Simulation summary

rev-vdW-DF2//r2SCAN+rVV10 gives the reaction O(surface) + H2S(g) → S(surface) + H2O(g) on rearranged form of bare monoclinic HfO2(001), after replacing 5.7 O per nm² by S (surface unit cell of 1.05 nm²) (remark: not checked against measurements; a rebuilt layer, which a real surface needn't reach) an average reaction energy from zero to this coverage of -0.02 eV and an average reaction energy from 2.8 per nm² to this coverage of 0.17 eV.

rev-vdW-DF2//r2SCAN+rVV10 gives the reaction 1/2 Cl2(g) → Cl(surface) on Si(111), each top Si atom capped by one Cl, after adsorption of 3.5 Cl nm⁻² (surface unit cell of 1.15 nm²) (remark: r2SCAN+rVV10 missed its lab check on metals; a rebuilt layer, which a real surface needn't reach) an average reaction energy from zero to this coverage of -0.78 eV and an average reaction energy from 1.7 per nm² to this coverage of -1.15 eV.

RPBE//r2SCAN+rVV10 predicts that the reaction HF(g) → F(surface) + 1/2 H2(g) on aluminum (111) surface, bare before adsorption, with 10.9 × 10¹⁴ F atoms/cm² adsorbed (surface unit cell of 0.83 nm²) (remark: r2SCAN+rVV10 missed its lab check; a rebuilt layer, which a real surface needn't reach) has an average reaction energy from zero to this coverage of -1.39 eV.

r2SCAN+rVV10 gives the reaction 1/2 Br2(g) → Br(surface) on initially bare Cu(111), after adsorbing 18.2 Br per nm² (0.66 nm² cell) (remark: this method missed its lab check; a rebuilt layer, which a real surface needn't reach) an average reaction energy from zero to this coverage of -1.17 eV and an average reaction energy from 13.7 per nm² to this coverage of -0.54 eV.